Simulation summary

optB88-vdW run on WSTe (P-3m1), As substituting for Te, under -2.25% of biaxial strain in the (0001) plane (on the ordered crystal's own axes), 1 in 8 finished: substitutional energy = -0.29 eV
DFT (LDA) run on tetragonal CGe5 (I-4m2), In replacing C, 1 of 5 replaced (remark: doubtful: it includes the strain energy of another functional's geometry) finished: substitutional energy = -2.91 eV
PET-OMAD-S (machine-learned potential) run on rhombohedral CIn2Te (R3m), P replacing C, 1 of 7 replaced finished: substitutional energy = -2.99 eV
DFT (PBEsol) run on monoclinic GeIn2O7Si (Cm), N replacing O (site 3 of 5), 1 of 21 replaced finished: substitutional energy = 5.04 eV
DFT (LDA) run on trigonal Hg2SeTe (P3m1), Zn replacing Hg (next to 1 Se and 3 Te), 1 of 18 replaced (remark: doubtful: it includes the strain energy of another functional's geometry) finished: substitutional energy = -0.72 eV
DFT (PBEsol) run on tetragonal CaBe2Ge2 (calcium beryllium germanide) (P4/nmm), Hf replacing Ca, 1 of 8 replaced (remark: doubtful: it includes the strain energy of another functional's geometry) finished: substitutional energy = 1.62 eV
rev-vdW-DF2 run on hexagonal WMoTe4 (tungsten molybdenum telluride) (P-6m2), As replacing Te (next to 3 Mo), 1 of 16 replaced finished: substitutional energy = 0.72 eV
vdW-DF run on tetragonal LiFeP (lithium iron phosphide) (P4/nmm), Mo replacing Fe, 1 of 8 replaced (remark: doubtful: it includes the strain energy of another functional's geometry) finished: substitutional energy = 0.78 eV
rev-vdW-DF2 run on orthorhombic W2MoReSe8 (tungsten molybdenum rhenium selenide) (Pmm2), As replacing Se (site 1 of 4), 1 of 16 replaced finished: substitutional energy = 1.10 eV
DFT (r2SCAN) run on rhombohedral intermetallic SrCaZr2Al8 (R3m), Ti replacing Zr (next to 12 Al, 1 Ca and 3 Zr), 1 of 8 replaced finished: substitutional energy = 0.87 eV
rVV10 run on tetragonal GeO2Sn (P4/nmm), F replacing O (next to 4 Ge), 1 of 16 replaced (remark: doubtful) finished: substitutional energy = 0.31 eV
SevenNet-0 (machine-learned potential) run on double perovskite Ba2CaIrO6, La replacing Ba, 1 of 6 replaced finished: substitutional energy = -2.09 eV
PET-MAD-S 1.6 (machine-learned potential) run on Hf3CN2 (P-3m1), B substituting for C, 1 in 4 finished: substitutional energy = 0.98 eV
DFT (r2SCAN) run on trigonal CHf2N2Zr (P3m1), Ti replacing Hf (next to 3 C and 3 N), 1 of 8 replaced finished: substitutional energy = 0.28 eV
PET-OMAD-S (machine-learned potential) run on tetragonal ReMoO6 (rhenium molybdenum oxide) (P4mm), Nb replacing Mo, 1 of 4 replaced finished: substitutional energy = -1.54 eV
DFT (LDA) run on trigonal MoS2Se2Ta (P3m1), Sb replacing Se (next to 3 Mo), 1 of 8 replaced (remark: doubtful: it includes the strain energy of another functional's geometry) finished: substitutional energy = 1.80 eV